DFT results

SrGeF [R-3m, #166] / PET-MAD-S 1.6 (machine-learned potential) / heat of formation -2.39 eV per atom
W2TaZrSi2 [Fmm2, #42] / PET-OMat-S (machine-learned potential) / heat of formation -0.36 eV per atom
Pt2Rh [P-3m1, #164] / LAK / heat of formation -0.02 eV per atom
Ga3P3Te4Se2 [P-1, #2] / DFT (PBEsol) / heat of formation 0.00 eV per atom
ScGaCO [P63mc] / MACE-MPA-0 (machine-learned potential) / heat of formation -1.44 eV per atom
Ag4ZrTe3S [Cm] / DFT-LDA (remark: doubtful: it includes the strain energy of another functional's geometry) / heat of formation -0.31 eV per atom
In4V2Hf [I4/mmm, #139] / PET-OMat-S (machine-learned potential) / heat of formation 0.15 eV per atom
WTaSe3S [Pm, #6] / r2SCAN+D3(BJ) / heat of formation -0.85 eV per atom